1. TiO$_2$ in the α-PbO$_2$ structure with 1 Ti replaced by Pb and 1 oxygen vacancy in a cell of 8 formula units, lowest-energy config. found, stress σ = 0: DFT-LDA (remark: the same calculation in r2SCAN+rVV10 missed its lab check; the rutile cell is partly reconstructed; the α-PbO2-type cell is partly reconstructed; these methods wrongly put other TiO2 phases below rutile; the α-PbO2-type cell's phonons weren't tested) energy with the rutile phase taken as zero -62.1 meV per formula unit
2. two-atom system of uncharged K and Hf in free space, lowest electronic state found, unrestricted calculation: scalar-relativistic r²SCAN total spin squared ⟨S²⟩ at an interatomic distance of 0.3 Å 3.76, total spin squared ⟨S²⟩ at an interatomic distance of 0.35 Å 3.76, total spin squared ⟨S²⟩ at an interatomic distance of 0.4 Å 3.76, total spin squared ⟨S²⟩ at an interatomic distance of 0.45 Å 0.77, total spin squared ⟨S²⟩ at an interatomic distance of 0.5 Å 0.77, total spin squared ⟨S²⟩ at an interatomic distance of 0.6 Å 3.75
3. m-ZrO$_2$, oxygen monovacancy (VO), charge +1, spin 1/2, on the O site with 3 Zr at a mean 2.09 Å, about C1 symmetry, nucleus: Zr with 6 O at 2.05 to 2.17 Å, 4.15 Å from the atom with the most spin: r²SCAN on HSE06 geometries (remark: hardly checked against measurements for such a metal; much of the isotropic part may be the PAW potential's error; the isotropic part is numerically unsure by about 3 MHz; the orbital term is left out, and may be large; the isotropic part lacks core polarization; in a test radical the isotropic part was over 25% off the all-electron value) a$_{iso}$(⁹¹Zr) -51.1 MHz
4. amorphous InGaZnO$_4$ quenched at 270 K/ps, Zn atom (bonded to 5 O; to 6 O without the defect; 2.28 Å from the defect) at interstitial H (charge -1; as a hydroxyl; nearest metals Zn at 2.2 Å, Zn at 2.3 Å, In at 2.5 Å, In at 2.6 Å and In at 2.7 Å): r2SCAN meta-GGA (remark: such values missed their lab check; a learned potential made the glass; metals trap two of the electrons, and in HSE06 such forms are almost never as stable as charge +1; includes a lasting rearrangement of the glass) QCC C_Q for Zn-67 -18.0 MHz, η$_Q$ 0.49
5. interstitial H near the interface of SiO$_2$ with the ±c faces of 4H-SiC, 4.6 Å into the 4H-SiC from interface 1, the Si face, (0001), of 4H-SiC against SiO2, bonded to 1 C + 1 Si at charge +1, bonded to 3 Si at charge -1: HISS (remark: one site in one model; its depth differs with its charge; the same calculation in HSE06 missed its lab check) disproportionation energy U_eff for 2 D^q → D^(q+1) + D^(q−1), q = 0 -1.11 eV
6. RuCp2 adsorbed on hydroxylated bixbyite In2O3(111), with 3.4 bridging OH per nm², coverage 0.56 per nm², intact: r²SCAN+rVV10 (remark: not checked against measurements) electronic adsorption energy ΔE$_{ads}$, exothermic negative -0.97 eV
7. Ta2C (P-3m1), H migration by the interstitial mechanism, no tunneling, in the slowest direction, along [001]: RPBE + harmonic transition-state theory on rescaled r²SCAN geometries and vibrations (remark: not checked against measurements) log10 diffusivity (m²/s, T = 100 °C) -42.4, log10 diffusivity (m²/s, T = 400 °C) -25.8, log10 diffusivity (m²/s, T = 800 °C) -18.2, diffusion activation energy Q (from the slope of the Arrhenius plot at 400 °C) 2.75 eV, log₁₀ of the diffusivity prefactor in m²/s at 400 °C -5.2
8. Mo(HF)(NH)F$_5$ adsorbate on the mixed molybdenum/nitrogen termination of beta-Mo$_2$N(001): optB88-vdW//rev-vdW-DF2 (remark: the same calculation in rev-vdW-DF2 missed its lab check; a bond is so stretched that an adsorbate may be little more than its pieces; some starts fell apart, so it may be short-lived) E$_{form}$ using solid Mo and HF, NH$_3$ and H$_2$ gases as references -5.86 eV
9. TS2 (Ti–O bond cleavage, TiO$_2$ model cluster Ti(OH)$_2$F-OTi(OH)$_3$, aqueous HF + H$_3$O⁺ etchant), 3 further explicit waters, etchant at 1 mol/L, its parts already together, a path on which the metal first binds the new group; at this point: H transfer: ωB97M-V/SMD//B3LYP-D4 Wiberg bond index (WBI) for the Ti-O bond to the departing group 0.53, IAO net charge q(Ti) of the central atom 1.58 e, leaving-oxygen IAO charge -0.78 e
10. wurtzite GaN with Lu on 16.7% of the cation sites, (0001) film at +3% biaxial strain, one quasi-random Ga40Lu8N48 cell, lowest unconstrained path found for polarization reversal in 48 formula units: r²SCAN+rVV10 (remark: not checked against measurements) ΔE$_{sw}$ (switching barrier) 80.5 meV per formula unit
11. BPSG dielectric containing three boron and two phosphorus atoms per 14 silicon atoms (represented by Si$_{28}$B$_6$P$_4$O$_{75}$), reaction P-O + NH3 → P-NH2 + H-O of one molecule with one P-O bond, at one 1.58 Å bond picked as typical, with the attacked P bonded to 4 O, and the leaving O to 1 B and 1 P at an angle of 140° to the bond, in the product: r²SCAN+rVV10 (remark: the glass is a bond-switching model; other bonds change too) net atomic charge on the attacked P (Bader) 3.76 e, atoms-in-molecules (AIM) net charge of the leaving oxygen -1.49 e, net Bader charge on the reacting molecule's N -1.69 e, Bader charge on the transferred H atom 0.69 e
12. the gas-phase ion-pair formation e⁻ + Ni(OH)(Me-amd) → Ni(OH)⁺ + Me-amd⁻ + e⁻, Me-amd: N,N'-dimethylacetamidinato: PBE0-D3(BJ)//ωB97X-D3(BJ) (remark: not checked against measurements) thermochemical threshold at 0 K 10.39 eV